formula, symmetry, system, method, result
CdWN2, "P63/mmc, #194", temperature: 300, "Boltzmann equation in PET-MAD, on a structure that the potential relaxed and DFT didn't", "MLIP-BTE ⟨κ_lat⟩ at room temperature 28.89 W m-1 K-1; MLIP-BTE lattice thermal conductivity κ_L in the best-conducting direction at room temperature 41.22 W m-1 K-1; min. principal κ_L (300 K, BTE, MLIP) 4.23 W m-1 K-1; κ_L anisotropy (max/min) at room temperature from the phonon BTE with an ML potential 9.74; MLIP-BTE average κ_lat at room temperature with no isotope scattering 30.81 W m-1 K-1; average fractional linewidth Γ/ω at room temperature from the phonon BTE with an ML potential 0.8 %"
CeY2O4Cl2, I4/mmm, temperature: 300, Boltzmann equation in PET-OMat (on a structure that the potential relaxed and DFT didn't), "MLIP-BTE ⟨κ_lat⟩ at room temperature 3.80 W m-1 K-1; MLIP-BTE lattice thermal conductivity κ_L in the best-conducting direction at room temperature 5.20 W m-1 K-1; min. principal κ_L (300 K, BTE, MLIP) 1.00 W m-1 K-1; κ_L anisotropy (max/min) at room temperature from the phonon BTE with an ML potential 5.19; MLIP-BTE average κ_lat at room temperature with no isotope scattering 3.80 W m-1 K-1; average fractional linewidth Γ/ω at room temperature from the phonon BTE with an ML potential 3.3 %"
CuCoO2 delafossite, -, temperature: 300, Boltzmann equation in PET-MAD (on a structure that the potential relaxed and DFT didn't), "MLIP-BTE ⟨κ_lat⟩ at room temperature 99.60 W m-1 K-1; MLIP-BTE lattice thermal conductivity κ_L in the best-conducting direction at room temperature 105.7 W m-1 K-1; min. principal κ_L (300 K, BTE, MLIP) 96.6 W m-1 K-1; κ_L anisotropy (max/min) at room temperature from the phonon BTE with an ML potential 1.09; MLIP-BTE average κ_lat at room temperature with no isotope scattering 102.2 W m-1 K-1; average fractional linewidth Γ/ω at room temperature from the phonon BTE with an ML potential 2.4 %"
Zn2Pt3O8, "R-3m, #166", temperature: 300, "Boltzmann equation in PET-MAD, on a structure that the potential relaxed and DFT didn't", "MLIP-BTE ⟨κ_lat⟩ at room temperature 23.09 W m-1 K-1; MLIP-BTE lattice thermal conductivity κ_L in the best-conducting direction at room temperature 31.35 W m-1 K-1; min. principal κ_L (300 K, BTE, MLIP) 6.59 W m-1 K-1; κ_L anisotropy (max/min) at room temperature from the phonon BTE with an ML potential 4.76; MLIP-BTE average κ_lat at room temperature with no isotope scattering 23.53 W m-1 K-1; average fractional linewidth Γ/ω at room temperature from the phonon BTE with an ML potential 1.3 %"
LiCdGaF6, "P-31c, #163", temperature: 300, "Boltzmann equation in PET-MAD, on a structure that the potential relaxed and DFT didn't", "MLIP-BTE ⟨κ_lat⟩ at room temperature 2.20 W m-1 K-1; MLIP-BTE lattice thermal conductivity κ_L in the best-conducting direction at room temperature 2.86 W m-1 K-1; min. principal κ_L (300 K, BTE, MLIP) 1.87 W m-1 K-1; κ_L anisotropy (max/min) at room temperature from the phonon BTE with an ML potential 1.53; MLIP-BTE average κ_lat at room temperature with no isotope scattering 2.21 W m-1 K-1; average fractional linewidth Γ/ω at room temperature from the phonon BTE with an ML potential 5.7 %"
CsAgZnTe2, "P21/c, #14", temperature: 300, "Boltzmann equation in PET-MAD, on a structure that the potential relaxed and DFT didn't", "MLIP-BTE ⟨κ_lat⟩ at room temperature 0.43 W m-1 K-1; MLIP-BTE lattice thermal conductivity κ_L in the best-conducting direction at room temperature 0.52 W m-1 K-1; min. principal κ_L (300 K, BTE, MLIP) 0.35 W m-1 K-1; κ_L anisotropy (max/min) at room temperature from the phonon BTE with an ML potential 1.49; MLIP-BTE average κ_lat at room temperature with no isotope scattering 0.43 W m-1 K-1; average fractional linewidth Γ/ω at room temperature from the phonon BTE with an ML potential 5.5 %"
ScSnAsS2, "Pmn21, #31", temperature: 300, Boltzmann equation in PET-OMAD (on a structure that the potential relaxed and DFT didn't), "MLIP-BTE ⟨κ_lat⟩ at room temperature 3.80 W m-1 K-1; MLIP-BTE lattice thermal conductivity κ_L in the best-conducting direction at room temperature 6.30 W m-1 K-1; min. principal κ_L (300 K, BTE, MLIP) 1.60 W m-1 K-1; κ_L anisotropy (max/min) at room temperature from the phonon BTE with an ML potential 3.96; MLIP-BTE average κ_lat at room temperature with no isotope scattering 3.90 W m-1 K-1; average fractional linewidth Γ/ω at room temperature from the phonon BTE with an ML potential 1.5 %"
La2CoGaO6, "R-3, #148", temperature: 300, "Boltzmann equation in PET-OMat, on a structure that the potential relaxed and DFT didn't", "MLIP-BTE ⟨κ_lat⟩ at room temperature 2.18 W m-1 K-1; MLIP-BTE lattice thermal conductivity κ_L in the best-conducting direction at room temperature 2.36 W m-1 K-1; min. principal κ_L (300 K, BTE, MLIP) 2.08 W m-1 K-1; κ_L anisotropy (max/min) at room temperature from the phonon BTE with an ML potential 1.13; MLIP-BTE average κ_lat at room temperature with no isotope scattering 2.18 W m-1 K-1; average fractional linewidth Γ/ω at room temperature from the phonon BTE with an ML potential 4.4 %"
BiAlTe, "P-3m1, #164", temperature: 300, Boltzmann equation in PET-MAD (on a structure that the potential relaxed and DFT didn't), "MLIP-BTE ⟨κ_lat⟩ at room temperature 5.50 W m-1 K-1; MLIP-BTE lattice thermal conductivity κ_L in the best-conducting direction at room temperature 8.20 W m-1 K-1; min. principal κ_L (300 K, BTE, MLIP) 0.20 W m-1 K-1; κ_L anisotropy (max/min) at room temperature from the phonon BTE with an ML potential 53.44; MLIP-BTE average κ_lat at room temperature with no isotope scattering 5.80 W m-1 K-1; average fractional linewidth Γ/ω at room temperature from the phonon BTE with an ML potential 1.1 %"
Dy2O2Te (dysprosium oxide telluride), "I4/mmm, #139", temperature: 300, "Boltzmann equation in PET-OMat, on a structure that the potential relaxed and DFT didn't", "MLIP-BTE ⟨κ_lat⟩ at room temperature 8.67 W m-1 K-1; MLIP-BTE lattice thermal conductivity κ_L in the best-conducting direction at room temperature 11.61 W m-1 K-1; min. principal κ_L (300 K, BTE, MLIP) 2.79 W m-1 K-1; κ_L anisotropy (max/min) at room temperature from the phonon BTE with an ML potential 4.16; MLIP-BTE average κ_lat at room temperature with no isotope scattering 8.80 W m-1 K-1; average fractional linewidth Γ/ω at room temperature from the phonon BTE with an ML potential 1.4 %"
NaSrAs, "F-43m, #216", "temperature: 300, grain: 50", "Boltzmann equation in PET-MAD, on a structure that the potential relaxed and DFT didn't", "MLIP-BTE ⟨κ_lat⟩ at room temperature 3.37 W m-1 K-1; MLIP-BTE lattice thermal conductivity κ_L in the best-conducting direction at room temperature 3.37 W m-1 K-1; min. principal κ_L (300 K, BTE, MLIP) 3.37 W m-1 K-1; κ_L anisotropy (max/min) at room temperature from the phonon BTE with an ML potential 1.00; MLIP-BTE average κ_lat at room temperature with no isotope scattering 3.37 W m-1 K-1; average fractional linewidth Γ/ω at room temperature from the phonon BTE with an ML potential 2.2 %"
KTlSnTe5, I4/mcm, temperature: 300, "Boltzmann equation in PET-MAD, on a structure that the potential relaxed and DFT didn't", "MLIP-BTE ⟨κ_lat⟩ at room temperature 0.47 W m-1 K-1; MLIP-BTE lattice thermal conductivity κ_L in the best-conducting direction at room temperature 0.67 W m-1 K-1; min. principal κ_L (300 K, BTE, MLIP) 0.37 W m-1 K-1; κ_L anisotropy (max/min) at room temperature from the phonon BTE with an ML potential 1.81; MLIP-BTE average κ_lat at room temperature with no isotope scattering 0.47 W m-1 K-1; average fractional linewidth Γ/ω at room temperature from the phonon BTE with an ML potential 4.5 %"
La2CeO5, "Imm2, #44", temperature: 300, "Boltzmann equation in PET-OMat, on a structure that the potential relaxed and DFT didn't", "MLIP-BTE ⟨κ_lat⟩ at room temperature 3.40 W m-1 K-1; MLIP-BTE lattice thermal conductivity κ_L in the best-conducting direction at room temperature 3.66 W m-1 K-1; min. principal κ_L (300 K, BTE, MLIP) 2.90 W m-1 K-1; κ_L anisotropy (max/min) at room temperature from the phonon BTE with an ML potential 1.27; MLIP-BTE average κ_lat at room temperature with no isotope scattering 3.40 W m-1 K-1; average fractional linewidth Γ/ω at room temperature from the phonon BTE with an ML potential 3.6 %"
PtGe2O6, Pmn21, temperature: 300, "Boltzmann equation in PET-MAD, on a structure that the potential relaxed and DFT didn't", "MLIP-BTE ⟨κ_lat⟩ at room temperature 23.36 W m-1 K-1; MLIP-BTE lattice thermal conductivity κ_L in the best-conducting direction at room temperature 34.23 W m-1 K-1; min. principal κ_L (300 K, BTE, MLIP) 15.61 W m-1 K-1; κ_L anisotropy (max/min) at room temperature from the phonon BTE with an ML potential 2.19; MLIP-BTE average κ_lat at room temperature with no isotope scattering 23.89 W m-1 K-1; average fractional linewidth Γ/ω at room temperature from the phonon BTE with an ML potential 0.8 %"
Th2N2S, "P-3m1, #164", temperature: 300, "Boltzmann equation in PET-MAD, on a structure that the potential relaxed and DFT didn't", "MLIP-BTE ⟨κ_lat⟩ at room temperature 16.05 W m-1 K-1; MLIP-BTE lattice thermal conductivity κ_L in the best-conducting direction at room temperature 17.70 W m-1 K-1; min. principal κ_L (300 K, BTE, MLIP) 12.75 W m-1 K-1; κ_L anisotropy (max/min) at room temperature from the phonon BTE with an ML potential 1.39; MLIP-BTE average κ_lat at room temperature with no isotope scattering 16.09 W m-1 K-1; average fractional linewidth Γ/ω at room temperature from the phonon BTE with an ML potential 0.8 %"
Ca2AgReO6, "P21/c, #14", temperature: 300, "Boltzmann equation in PET-OMAD, on a structure that the potential relaxed and DFT didn't", "MLIP-BTE ⟨κ_lat⟩ at room temperature 1.10 W m-1 K-1; MLIP-BTE lattice thermal conductivity κ_L in the best-conducting direction at room temperature 1.30 W m-1 K-1; min. principal κ_L (300 K, BTE, MLIP) 0.98 W m-1 K-1; κ_L anisotropy (max/min) at room temperature from the phonon BTE with an ML potential 1.32; MLIP-BTE average κ_lat at room temperature with no isotope scattering 1.11 W m-1 K-1; average fractional linewidth Γ/ω at room temperature from the phonon BTE with an ML potential 7.9 %"
BeScF5, "I-4, #82", temperature: 300, Boltzmann equation in PET-MAD (on a structure that the potential relaxed and DFT didn't), "MLIP-BTE ⟨κ_lat⟩ at room temperature 5.30 W m-1 K-1; MLIP-BTE lattice thermal conductivity κ_L in the best-conducting direction at room temperature 5.50 W m-1 K-1; min. principal κ_L (300 K, BTE, MLIP) 5.00 W m-1 K-1; κ_L anisotropy (max/min) at room temperature from the phonon BTE with an ML potential 1.10; MLIP-BTE average κ_lat at room temperature with no isotope scattering 5.30 W m-1 K-1; average fractional linewidth Γ/ω at room temperature from the phonon BTE with an ML potential 2.4 %"
hexagonal yttrium oxide sulfide, -, temperature: 300, "Boltzmann equation in PET-MAD, on a structure that the potential relaxed and DFT didn't", "MLIP-BTE ⟨κ_lat⟩ at room temperature 13.89 W m-1 K-1; MLIP-BTE lattice thermal conductivity κ_L in the best-conducting direction at room temperature 15.43 W m-1 K-1; min. principal κ_L (300 K, BTE, MLIP) 10.8 W m-1 K-1; κ_L anisotropy (max/min) at room temperature from the phonon BTE with an ML potential 1.43; MLIP-BTE average κ_lat at room temperature with no isotope scattering 13.94 W m-1 K-1; average fractional linewidth Γ/ω at room temperature from the phonon BTE with an ML potential 1.2 %"
La4OsI4, C2/c, temperature: 300, "Boltzmann equation in PET-MAD, on a structure that the potential relaxed and DFT didn't", "MLIP-BTE ⟨κ_lat⟩ at room temperature 0.30 W m-1 K-1; MLIP-BTE lattice thermal conductivity κ_L in the best-conducting direction at room temperature 0.43 W m-1 K-1; min. principal κ_L (300 K, BTE, MLIP) 0.23 W m-1 K-1; κ_L anisotropy (max/min) at room temperature from the phonon BTE with an ML potential 1.85; MLIP-BTE average κ_lat at room temperature with no isotope scattering 0.30 W m-1 K-1; average fractional linewidth Γ/ω at room temperature from the phonon BTE with an ML potential 6.4 %"
BaB2S4, "I422, #97", temperature: 300, "Boltzmann equation in PET-MAD, on a structure that the potential relaxed and DFT didn't", "MLIP-BTE ⟨κ_lat⟩ at room temperature 9.42 W m-1 K-1; MLIP-BTE lattice thermal conductivity κ_L in the best-conducting direction at room temperature 22.10 W m-1 K-1; min. principal κ_L (300 K, BTE, MLIP) 3.08 W m-1 K-1; κ_L anisotropy (max/min) at room temperature from the phonon BTE with an ML potential 7.17; MLIP-BTE average κ_lat at room temperature with no isotope scattering 9.77 W m-1 K-1; average fractional linewidth Γ/ω at room temperature from the phonon BTE with an ML potential 1.7 %"
La2Zn3P4, "P63/mmc, #194", temperature: 300, "Boltzmann equation in PET-MAD, on a structure that the potential relaxed and DFT didn't", "MLIP-BTE ⟨κ_lat⟩ at room temperature 3.95 W m-1 K-1; MLIP-BTE lattice thermal conductivity κ_L in the best-conducting direction at room temperature 4.86 W m-1 K-1; min. principal κ_L (300 K, BTE, MLIP) 2.15 W m-1 K-1; κ_L anisotropy (max/min) at room temperature from the phonon BTE with an ML potential 2.25; MLIP-BTE average κ_lat at room temperature with no isotope scattering 4.10 W m-1 K-1; average fractional linewidth Γ/ω at room temperature from the phonon BTE with an ML potential 2.2 %"
CdHfO3 (cadmium hafnate), "R3c, #161", temperature: 300, "Boltzmann equation in PET-MAD, on a structure that the potential relaxed and DFT didn't", "MLIP-BTE ⟨κ_lat⟩ at room temperature 5.20 W m-1 K-1; MLIP-BTE lattice thermal conductivity κ_L in the best-conducting direction at room temperature 5.42 W m-1 K-1; min. principal κ_L (300 K, BTE, MLIP) 4.74 W m-1 K-1; κ_L anisotropy (max/min) at room temperature from the phonon BTE with an ML potential 1.14; MLIP-BTE average κ_lat at room temperature with no isotope scattering 5.23 W m-1 K-1; average fractional linewidth Γ/ω at room temperature from the phonon BTE with an ML potential 2.9 %"
CeTh2O4Se2, "I4mm, #107", temperature: 300, Boltzmann equation in PET-OMat (on a structure that the potential relaxed and DFT didn't), "MLIP-BTE ⟨κ_lat⟩ at room temperature 4.80 W m-1 K-1; MLIP-BTE lattice thermal conductivity κ_L in the best-conducting direction at room temperature 6.20 W m-1 K-1; min. principal κ_L (300 K, BTE, MLIP) 2.10 W m-1 K-1; κ_L anisotropy (max/min) at room temperature from the phonon BTE with an ML potential 3.00; MLIP-BTE average κ_lat at room temperature with no isotope scattering 4.90 W m-1 K-1; average fractional linewidth Γ/ω at room temperature from the phonon BTE with an ML potential 2.4 %"
Ga2SiAs2, "R3m, #160", "temperature: 300, grain: 50", "Boltzmann equation in PET-MAD, on a structure that the potential relaxed and DFT didn't", "MLIP-BTE ⟨κ_lat⟩ at room temperature 26.66 W m-1 K-1; MLIP-BTE average κ_lat at room temperature with no isotope scattering 27.40 W m-1 K-1; average fractional linewidth Γ/ω at room temperature from the phonon BTE with an ML potential 0.4 %; κ_C/(κ_P + κ_C) at room temperature (phonon BTE, ML potential) 0.0 %; MLIP-BTE ratio of four-phonon to total scattering for heat-conducting modes at room temperature 8 %; cutoff MFP giving half of the total lattice thermal conductivity at room temperature by the BTE with a machine-learned force field 132.4 nm"